| Compound | Symmetry | Theory | Rise of the highest Raman-active line for 1% of linear compression [cm⁻¹] |
|---|---|---|---|
| TiGeSb | P4/nmm, #129 | r²SCAN+rVV10 | 14.7 |
| AgCdInSe3 | I-42d, #122 | r²SCAN+rVV10 | 8.65 |
| La3Rh4Ge4 | Immm, #71 | r2SCAN | 15.7 |
| Co3NiAlGe3 | R3, #146 | r2SCAN | 17.5 |
| chalcopyrite CuAlS2 | I-42d | r2SCAN | 18.6 |
| PrRhGe3 | I4mm | r2SCAN | 12.8 |
| AlGeTe | R-3m | r²SCAN+rVV10 | 6.04 |
| LaNb2Ge2 | I4/mmm, #139 | PBEsol | 11.9 |